| compound | symmetry | case | method | remark | result |
|---|---|---|---|---|---|
| Rh5Zn4Si | P4/mmm | (101) surface, 8.7 Å film | HISS | - | calculated band gap 0.00 eV |
| Ba5Rh2Au | Fmmm, No. 69 | - | DFT-r2SCAN | - | density of states within about 0.4 eV of the Fermi level 0.649 states/eV per atom |
| Sc4RhPd2Ga | R-3m | (10-10) surface, 5.3 Å film | r2SCAN+SOC | doubtful: it includes the strain energy of another functional's geometry | surface energy 1.52 J/m² |
| SrMg3Cu(001) surface | P21/m, No. 11 | d_slab = 13.7 Å | DFT-r2SCAN | - | work function 3.70 eV |
| YZrSe3(010) surface | P21/m, No. 11 | d_slab = 3.8 Å | DFT-PBEsol | - | surface energy 0.53 J/m² |
| AgIn3As2S2 | P-4m2, No. 115 | - | DFT-r2SCAN | - | lattice constant a 4.224 Å; lattice constant c 11.89 Å |
| TaCrAlC | P63mc | (10-10) surface, 7.7 Å film | PBEsol+DMFT | - | largest lasting moment of a d shell in the paramagnet 3.037 μB; largest instantaneous moment of a d shell 3.399 μB |
| CaBiO2I | I4mm, No. 107 | - | MACE-MPA-0 (machine-learned potential) | - | volume 22.2 Å³ per atom |
| Cs2Li2HfSe4 | C222, No. 21 | neutral O interstitial defect (O_i), 36-site supercell, all Δμ = 0 relative to the elemental phases | r2SCAN+rVV10 | doubtful: it includes the strain energy of another functional's geometry | defect formation energy -1.49 eV |
| In2GaTe2Se | Imm2 | (100) surface, 8.4 Å film | DFT-HSE06 | - | calculated band gap 0.00 eV |
| Sr4Al2Ge2AsP | Pm | - | MACE-MPA-0 (machine-learned potential) | - | energy of formation -0.71 eV per atom |
| Ca2MgAu4Ga3 | P-4m2, No. 115 | Li at the Au position (Li_Au) (site 1 of 3), 1 in every 16 substituted | DFT-HSE06 | - | density of states within about 0.4 eV of the Fermi level 0.400 states/eV per atom |